First-principles data

Formula  Symmetry  Case  Functional  Volume per atom [Å3/atom]
MoCr2  Fd-3m  -  MACE-MPA-0 (machine-learned potential)  13.1
γ-MoC  P-6m2  -1% uniaxial strain along [0001]  DFT-PBE  10.4
NaLiSe2  P63/mmc  -  DFT-PBEsol  21.5
NbWO5  Amm2  biaxially strained by -2.4% in the (001) plane  DFT-PBE  13.3